We ran RPBE on methyl alcohol adsorbed on a bare (100)-oriented TiC substrate (0.82 intact molecules per nm²) and found that its shortest bond from adsorbate O to surface Ti is 2.43 Å.